DFT results

trigonal AlIn2P3 (P-3m1, trigonal), ε_biax = -2% in the (0001) plane
functional: GGA-PBEsol
electrical resistivity at 300 K: 39.0 μΩ-cm

hexagonal AuBCa (P-6m2, hexagonal), using the CaIrB cell parameters
functional: N12
remark: doubtful
⟨v_F⟩: 5.754 10⁵ m/s

rhombohedral antimony(III) selenide (Sb2Se3) (R-3c, rhombohedral)
functional: DD-r²SCANH+SOC
calculated direct gap E_g,dir: 0.728 eV
experiment: Sb2Se3 (orthorhombic, Pnma): smallest direct gap = 1.17 eV (298 K)

trigonal BiNa3Nb2O9 (P-3m1, trigonal)
functional: B3PW91
calculated direct gap E_g,dir: 3.889 eV